Simulation summary

* CrAl2, (001)-oriented film, thickness of about 12 Å, with substitution of the outermost Al by In: HSEsol (remark: doubtful) work function 4.5 eV
* Ti2TaBi, (110)-oriented film, thickness of about 12 Å, with substitution of the outermost Bi by Sb: LDA work function 4.1 eV
* Sc2Ti2Sn2N [I4/mmm, no. 139], (001) face, 22.1 Å thick film: r2SCAN+rVV10 work function 3.6 eV
* Ba5Mg4Ga, (110)-oriented film, ~9 Å thick ({110} of the parent cubic lattice), outermost Ga replaced by Ge: PBEsol work function 2.6 eV
* Mg2Tl [P-62m], (10-10) surface, 14.1 Å film: HSE06 (remark: doubtful) work function 3.9 eV
* RhSn2 [I4/mcm], (101) surface, 4.2 Å film: HSE06 work function 4.7 eV
* SrCaAuAg [F-43m, no. 216], (110) face, 10.5 Å thick film: PBEsol work function 2.6 eV
* Ti3Ni3GeSi2 [P-62m, no. 189], (10-10) face, 10.5 Å thick film: LDA work function 3.7 eV
* BaNiGe2 [R-3m, no. 166], (11-20) face, 8.1 Å thick film: r2SCAN+rVV10 work function 3.1 eV
* ScRu2Bi, (110)-oriented film, thickness of about 9 Å, with substitution of the outermost Ru by Os: optPBE-vdW work function 4.2 eV
* RuPtP [F-43m, no. 216], (110) face, 3.9 Å thick film: r2SCAN work function 5.1 eV
* Mg3HfNi4 [P4/mmm, no. 123], (110) face, 10.9 Å thick film: PBEsol work function 4.1 eV